First-principles data

We ran DFT (LDA) on the (221) facet of LaPd3Pt2 (Cmmm, no. 65) and found that its surface energy is 1.8 J/m². When the (10-13) surface of Hf4Al3 (P6/mmm) is calculated with DFT-r2SCAN, the surface energy is 2.1 J/m². When the (011) facet of HfW2O8 (P2/c, no. 13) is calculated with DFT-r2SCAN (remark: perhaps lowered by a distortion), the surface energy is 0.4 J/m². When the (010) facet of Ta3Nb13 (Amm2, no. 38) is calculated with DFT-r2SCAN, the surface energy is 2.3 J/m². We ran r2SCAN+rVV10 on the (40-1) facet of Cd2Ge2As3P (C2, no. 5) (remark: may be polar) and found that its surface energy is 0.8 J/m². We ran DFT-r2SCAN on the (010) facet of Au12ZnIn3 (Pmm2, no. 25) and found that its surface energy is 0.7 J/m². We ran DFT-r2SCAN on the (312) facet of Nb6GaSn (Pm-3, no. 200) and found that its surface energy is 2.1 J/m². When the (112) facet of HfZr2Ir3 (Immm, no. 71) is calculated with DFT-r2SCAN, the surface energy is 2.0 J/m². We ran DFT-r2SCAN on the (103) surface of TiBe4 (I4/mmm) and found that its surface energy is 2.5 J/m². We ran r2SCAN+rVV10 on the (111) facet of GeIr2O6 (C2/m, no. 12) and found that its surface energy is 1.8 J/m². We ran r2SCAN+U on the (001) facet of Ni15PdSi8O32 (C2/m, no. 12) and found that its surface energy is 1.7 J/m². We ran DFT-r2SCAN on the (0001) facet of Hf2C (P-3m1, no. 164) and found that its surface energy is 1.9 J/m².